formula, space group, case, theory, remark, result, experiment
Hf8C4N3, C2/m, -, DFT-r2SCAN, -, average interband ε_2 from 800 to 2500 nm 27.5; mean absorption cross section per unit volume of a small sphere in water at wavelengths from 700 to 1350 nm 7.5 μm² per μm³; mean absorption cross section per unit volume of a small sphere in water at wavelengths from 400 to 700 nm 21.4 μm² per μm³, -
Th2S3-type Ti2O3, Pnma, -, DFT-HSE06, -, calculated E_g^dir 1.01 eV; crystallographic density D_x 5.37 g cm⁻³; formation energy with respect to competing phases 81 meV atom⁻¹, "Ti2O3 (trigonal, R-3c): density = 4.6 g/cm³"
Ti3ZnN, Cmcm, -, r²SCAN+rVV10, -, crystallographic density D_x 5.53 g cm⁻³; formation energy with respect to competing phases -26 meV atom⁻¹; cohesive energy E_c 5.28 eV/atom; N(E_F) 0.66 per eV per atom, -
TlMoF4, C2/c, (100) surface, r²SCAN+U, may be polar, surface energy per unit area 1.07 J/m2, -
YPt8As2, C2/m, -, DFT-r2SCAN, -, volume 17.1 Å3/atom, -
Li3Ni5O10, P1, -, Boltzmann equation in r²SCAN+U, without scattering by spins, "lattice thermal conductivity anisotropy κ_max/κ_min at 300 K (r2SCAN+U, BTE) 5.00; κ_lat along the lowest-conductivity axis (T = 300 K, BTE, r²SCAN+U) 2.71 W m-1 K-1; orientation-averaged phonon thermal conductivity at T = 300 K from r²SCAN+U Boltzmann transport calculations 9.54 W m-1 K-1", -
L12 FeNi3, -, -, DFT-r2SCAN, -, max. atomic moment 3.19 μB; spontaneous magnetization 1.43 T; magnitude of the spin polarisation of the Fermi-level density of states 58 %; FM stabilisation energy against the most favourable competing order 101 meV per magnetic atom, "ordered moment = 3.1 μB (single crystal, for Fe, 300 K, atomically ordered, neutron scattering), saturation magnetisation = 1.265 T (Cu3Au (L1_2) type, ordered, 298 K)"
Sc5N4, I4/m, (310) surface plane, DFT-r2SCAN, -, vacuum work function 2.41 eV, -
Cu2Sb-type MnAlGe, P4/nmm, "j: 0.6, double counting: fixed, bands: r2scan, kelvin: 600", "r²SCAN+DMFT at 600 K with J = 0.6 eV and a fixed double counting, paramagnetic, with an assumed rate for phonons", -, electrical resistivity ρ of the paramagnetic phase at 600 K from DMFT 271 μΩ-cm; paramagnetic-state thermoelectric power at 600 K from dynamical mean-field theory -13 uV/K, -
ZnSnN2, P3m1, -, DFT-r2SCAN, -, shear modulus G 75 GPa; Young's modulus E 198 GPa, -
SrSc2Se4, Fd-3m, -, DFT-r2SCAN, -, ΔE_f -1.96 eV/atom, -
BiZnO3, R3, -, DD-RSH-CAM with spin-orbit coupling, -, calculated band-gap energy 1.99 eV, -